{"compound": "In6PAs5", "space_group": "C222", "system": "+3% biaxial strain in the (100) plane", "method": "SOGGA11", "cell volume per atom [A^3/atom]": 28.9}